Formula, Space group, System, Theory, Remark, Isotropic ¹⁹F hyperfine coupling constant [MHz], ¹⁹F axial hyperfine parameter (A∥ − a_iso)/2 [MHz], Spin-up minus spin-down electron count in the atom's Voronoi cell [electrons]
monoclinic ZrO2, P21/c, "Ca on Zr's site next to F on O's site, charge 0, spin 1/2, on the O site with 3 Zr at a mean 2.09 Å, about C1 symmetry, nucleus: F with 2 Zr at 2.11 to 2.25 Å and 1 Ca at 2.23 Å, part of the defect, 2.95 Å from the atom with the most spin", DD-PBE0 on HSE06 geometries, this charge is never the stable one, -0.23, 2.95, 0.000